Simulation summary

hafnium silicate [I41/amd], N_O-Ti_Hf associate, charge 0, spin 1/2, about Cs symmetry, nucleus: O with 1 Si at 1.62 Å and 2 Hf at 2.11 to 2.26 Å, 2.84 Å from the atom with the most spin, mean of 2 alike / DD-PBE0 on HSE06 geometries (remark: the sign means little, as η is near 1) / quadrupole coupling eQVzz/h of ¹⁷O -2.78 MHz
free-standing h-BN monolayer with one B vacancy and one Li adatom, at 4% biaxial tensile strain / r²SCAN+rVV10 (remark: this method missed its lab check) / binding energy (at its deepest site, against the free atom, positive if bound) 4.94 eV / energy relative to the free atom (at the transition state for passing through) -4.01 eV / energy relative to bulk Li (at its deepest site) -3.31 eV / energy relative to bulk Li (at the transition state for passing through) -2.39 eV / energy relative to an adatom on the pristine sheet (at its deepest site) -4.78 eV / energy relative to an adatom on the pristine sheet (at the transition state for passing through) -3.86 eV
interstitial Ag in a-C:H (36 at.% H), charge +1, mean over cells / DFT-r2SCAN (remark: the glass is a bond-switching model) / Bader charge of Ag (at the transition state of migration) 0.57 e / net spin moment (at the transition state of migration) 0.0 μB / distance from Ag to its nearest atom (at the transition state of migration) 2.08 Å / strain energy of the glass (at the transition state of migration) 0.15 eV
HCHO* → HCO* + H* on Ru(0001) with 2.9 trimethylenemethane units per nm² preadsorbed, 1.02 nm² cell, tmm: trimethylenemethane / harmonic transition-state theory on RPBE//rev-vdW-DF2 (remark: the reactant is unbound in this method, so this means little) / log10 of the forward rate constant in s⁻¹ (200 °C) 11.7 / log10 of the forward rate constant in s⁻¹ (300 °C) 12.0 / log10 of the forward rate constant in s⁻¹ (400 °C) 12.2
clean Ir(111), band of the skeletal bend at C bonded to Co, Ir and O (mixed with the Ir-C stretch of C bonded to Co, Ir and O; skeletal bend at Co bonded to six C and three Ir; the highest in wavenumber of 3 such; one mode per cell) at the reacting site after the step CoCp(CO)2 → Co(C5H5)(CO)* + CO*, 1.0 nm² cell / r²SCAN+rVV10 (remark: the product may have lower forms) / share of the named motion in the band 32 %
low-cristobalite SiO2(101) (single-silanol coverage: 4.9 nm⁻²), band of the bend of OH bonded to Si (mixed with the Si-O stretch of OH bonded to Si; one mode per cell) at the reacting site before the step O-HfCl3* + H2Se → O-HfCl2(SeH)* + HCl (earlier: HfCl4 binds at O-H and loses Cl as HCl), 1.6 nm² cell / HSE06-D3(BJ) (remark: such values missed their lab check in r2SCAN+rVV10) / harmonic wavenumber 918 cm-1
zinc-blende Si0.5Ge0.5, Ga_Si-V_Si associate, an ordered alloy, charge 0, spin 1/2, about C1 symmetry, nucleus: Si with 4 Ge at 2.39 to 2.41 Å, 2.4 Å from the atom with the most spin / r²SCAN on HSE06 geometries (remark: the isotropic part lacks core polarization) / isotropic ²⁹Si hyperfine coupling a -12.3 MHz / axial ²⁹Si hyperfine coupling b (A∥ = a + 2b) -4.32 MHz
the aqueous conversion of [Ca(C2O4)(OH)(H2O)6]⁻ (distorted dodecahedral, singlet, ligand bound by 1 carboxyl O) to [Ca(C2O4)(OH)(H2O)5]⁻ (capped trigonal prismatic, singlet, ligand bound by 1 carboxyl O), balanced by liquid water; ligand, in any protonation state: oxalate / LC-ωPBE-D3(BJ)/SMD//B3LYP-D4 with no outer waters (remark: not checked against measurements) / standard Gibbs energy change at 25 °C -7.8 kJ/mol
nickel monosilicide [Pnma], Pt_Ni–N_Ni pair (with N off-center), MnP type structure, 96-site supercell, 3.44 Å apart, on lattice sites 2.65 Å apart, sharing no host neighbours, N beside 3 Si and 1 Ni / DFT-r2SCAN / change in the relaxation volume on pairing -0.7 Å³ / largest displacement of a host atom 0.51 Å / Bader charge of Pt -1.66 e / shortest Pt-Si distance 2.34 Å / displacement of Pt off the lattice site 0.08 Å / Bader charge of N -2.18 e
ordered Hf0.5Zr0.5O2 [Pc], La_Zr-N_O associate, polar orthorhombic phase, Hf and Zr in alternate (001) planes, charge +1, spin 1/2, on the O site with 2 Hf and 2 Zr at a mean 2.19 Å, about C1 symmetry, nucleus: O with 2 Hf at 2.15 to 2.36 Å and 2 Zr at 2.20 to 2.36 Å, 2.54 Å from the atom with the most spin / PBEsol on HSE06 geometries / isotropic ¹⁷O hyperfine coupling a -15.1 MHz / axial ¹⁷O hyperfine coupling b (A∥ = a + 2b) -8.34 MHz / quadrupole coupling eQVzz/h of ¹⁷O -0.47 MHz / net spin on the atom (in its Voronoi cell) 0.052 electrons
theta-alumina, Hf_Al-Mg_Al associate, charge +1, spin 1/2, on the Al site with 6 O at a mean 1.93 Å and the Al site with 6 O at a mean 1.93 Å, about C1 symmetry, nucleus: O with 3 Al at 1.77 to 1.87 Å, 2.6 Å from the atom with the most spin / DFT-HSE06 (remark: HSE06, which gave the structure, may spread the hole too far) / isotropic ¹⁷O hyperfine coupling a -12.7 MHz / axial ¹⁷O hyperfine coupling b (A∥ = a + 2b) -12.3 MHz / quadrupole coupling eQVzz/h of ¹⁷O 3.77 MHz / field-gradient asymmetry η 0.40 / net spin on the atom (in its Voronoi cell) 0.069 electrons / net s spin on the atom (in its PAW sphere) 0.002 electrons
gallium zinc oxide (amorphous, 1 Ga per 5 Zn), O atom (bonded to 1 Ga and 2 Zn; 3.26 Å from the defect) at interstitial H (charge -1; as H on metal; nearest metals Zn at 1.6 Å, Zn at 1.7 Å, Zn at 2.5 Å, Zn at 3.0 Å and Ga at 3.0 Å) / DFT-r2SCAN (remark: not checked against measurements; a learned potential made the glass; usually not the lowest form at this charge; includes a lasting rearrangement of the glass; without the cell's charged background, about 0.2 eV higher per unit of positive charge; with the core hole its sign may differ) / initial-state O 1s binding-energy shift (relative to its element's mean in the defect-free film) -0.13 eV / initial-state O 1s binding-energy shift (relative to the same atom without the defect) 0.00 eV